Calculated properties

hcp Ag (space group P6₃/mmc) by PW91 => near-Fermi-level density of states (DOS, window half-width ≈ 0.2 eV) 0.281 states/eV per atom
CrMnBi2 (space group Pnnm) by GGA-PBEsol => near-Fermi-level density of states (DOS, window half-width ≈ 0.2 eV) 0.622 states/eV per atom, electron spin polarization in an energy window around EF 21.52 %, largest single-site spin moment (m_max) 3.327 μ_B